* bare In0.5Ga0.5As(110) surface, Mo atom (bonded to 2 O and 2 Cl, and to As of the surface) of intact adsorbed MoO2Cl2, surface coverage 0.69 nm⁻²: r2SCAN+rVV10 (remark: the alloy is an ordered stand-in) min. Mo-O bond distance 1.67 Å, Mo-O bond length (max) 1.74 Å, min. Mo-Cl bond distance 2.29 Å, Mo-Cl bond length (max) 2.48 Å, distance from adsorbate Mo to the bonded surface As atom 2.72 Å, height along the surface normal, measured from the adsorbate-free slab's topmost heavy atom 1.6 Å